Simulation summary

We ran r²SCAN on ZnInSbTe in R3m, #160 and found that its r2SCAN-calculated ε$_{inf}$ is 10.78.
We ran r²SCAN on CaSn3O4 in P-62c and found that its r2SCAN-calculated ε$_{inf}$ is 6.19.
When BaTbAgS$_3$ in C2/m, #12 is calculated with r²SCAN, the r2SCAN-calculated ε$_{inf}$ is 6.04.
We ran r²SCAN on Li$_2$BaTe$_2$ in I4/mmm, #139 and found that its r2SCAN-calculated ε$_{inf}$ is 5.83.
When Cu2Ga2Se3S in C2 is calculated with r²SCAN, the r2SCAN-calculated ε$_{inf}$ is 8.91.
We ran r²SCAN on La$_{12}$Ga$_{20}$O$_{47}$Se in P1, #1 and found that its r2SCAN-calculated ε$_{inf}$ is 4.10.
We ran r²SCAN on Al$_4$GeO$_8$ in C2/m, #12 and found that its r2SCAN-calculated ε$_{inf}$ is 3.03.
When Ag$_2$SiS$_3$ in P2$_1$/c, #14 is calculated with r²SCAN, the r2SCAN-calculated ε$_{inf}$ is 5.81.
We ran r²SCAN on Ag$_2$ZrTeO$_6$ in R$\bar{3}$, #148 and found that its r2SCAN-calculated ε$_{inf}$ is 4.78.
We ran r²SCAN on Sr2SnO4 in P42/ncm and found that its r2SCAN-calculated ε$_{inf}$ is 3.63.
We ran r²SCAN on ordered CdSe$_{0.8}$S$_{0.2}$ in Imm2, #44 and found that its r2SCAN-calculated ε$_{inf}$ is 6.31.
We ran r²SCAN on Cd4Te3Se in I-42m and found that its r2SCAN-calculated ε$_{inf}$ is 7.28.
We ran r²SCAN on CdZn$_2$S$_3$ in C222$_1$, #20 and found that its r2SCAN-calculated ε$_{inf}$ is 5.48.
When Sr$_6$CdHf(BO$_3$)$_6$ in R$\bar{3}$, #148 is calculated with r²SCAN, the r2SCAN-calculated ε$_{inf}$ is 3.12.
We ran r²SCAN on Ca$_3$InP$_3$ in Pnma, #62 and found that its r2SCAN-calculated ε$_{inf}$ is 8.26.
We ran r²SCAN on La$_2$SiO$_5$ in P2$_1$/c, #14 and found that its r2SCAN-calculated ε$_{inf}$ is 3.63.
When Nb$_3$SeI$_3$Br$_4$ in P3m1, #156 is calculated with r²SCAN, the r2SCAN-calculated ε$_{inf}$ is 7.57.
We ran r²SCAN on InSb$_3$Te$_6$ in P2$_1$/m, #11 and found that its r2SCAN-calculated ε$_{inf}$ is 23.49.
When ordered In$_{0.75}$Al$_{0.25}$N in Pmn2$_1$, #31 is calculated with r²SCAN, the r2SCAN-calculated ε$_{inf}$ is 6.52.
We ran r²SCAN on ordered GeTe$_{0.875}$S$_{0.125}$ in P$\bar{1}$, #2 and found that its r2SCAN-calculated ε$_{inf}$ is 15.44.
When Ba3MgNb2O9 in P-3m1 is calculated with r²SCAN, the r2SCAN-calculated ε$_{inf}$ is 4.49.
When cubic ZrO$_2$ in Fm$\bar{3}$m, #225 is calculated with r²SCAN, the r2SCAN-calculated ε$_{inf}$ is 5.32. In experiments on it, the electronic permittivity is 4.8 (cubic).
When LiGaCl4 in P21/c is calculated with r²SCAN, the r2SCAN-calculated ε$_{inf}$ is 2.66.
When CsYZnTe3 in Cmcm is calculated with r²SCAN, the r2SCAN-calculated ε$_{inf}$ is 6.07.